orthorhombic Pd14RhMg [Amm2]
functional: r2SCAN meta-GGA
orbital-resolved DOS at EF for Rh 4d (eV⁻¹ per Rh atom): 1.36
orbital-resolved DOS at EF for Pd 4d (eV⁻¹ per Pd atom): 1.07

orthorhombic CuTaSi [Pnma]
functional: r2SCAN meta-GGA
real relative permittivity (n² − k²) at 633 nm: 5.4
imaginary part of the relative permittivity at 633 nm: 16

rhombohedral ZnPt8Y3 [R3m]
functional: r2SCAN meta-GGA
n(Y 4d) per atom summed over filled states: 2.1
occupied Y 4d band centre relative to EF: -3.23 eV
n(Pt 5d) per atom summed over filled states: 9.0
occupied Pt 5d band centre relative to EF: -3.59 eV
n(Zn 3d) per atom summed over filled states: 10
occupied Zn 3d band centre relative to EF: -7.49 eV

tetragonal Ga2Rh5Y3 [P4/mbm]
functional: r2SCAN meta-GGA
real relative permittivity (n² − k²) at 633 nm: -3.3
imaginary part of the relative permittivity at 633 nm: 16